r²SCAN predicts that single H atom adsorbed on the bcc Mo(211) surface in each periodic cell (surface cell area 146 Å²) has a mean Mo-H bond length between added atoms and the substrate of 1.89 Å.